Compound & Symmetry & Case & Theory & Remark & Energy relative to the P3m1 order with 40% unlike pairs [meV/atom] \\
\hline
trigonal Ga$_{4}$N$_{2}$PAs & P3m1 & P3m1-ordered, unlike-pair fraction 10% & PBEsol+D3(BJ) & doubtful: it includes the strain energy of another functional's geometry & -22.28 \\
trigonal MoZrSi$_{2}$C$_{4}$ & P3m1 & P3m1-ordered, unlike-pair fraction 30% & r²SCAN+D3(BJ)-ATM & - & -47.26 \\
trigonal TiTa$_{2}$SiC$_{4}$ & P3m1 & P3m1-ordered, unlike-pair fraction 10% & HSEsol & doubtful: it includes the strain energy of another functional's geometry & 0.662 \\
trigonal MoHf$_{2}$SiC$_{4}$ & P3m1 & P3m1-ordered, unlike-pair fraction 20% & RPA@r²SCAN & - & 14.35 \\